Computed values

formula	system	functional	remark	initial-state energy vs. neutral site plus a gas-phase H atom [eV]
a regular Si-O bond near the interface of amorphous SiO2 on β-Ga2O3(-201)	1.7 Å into the amorphous SiO2 from interface 1, total charge 0, reaction: Si-O + a free H atom → Si• + H-O	LC-ωPBE	one path at one site in one model; the bonds that change differ from those named; an end point may not be fully relaxed; the path dips below its start; the reactants have a lower arrangement; not checked against measurements	0.38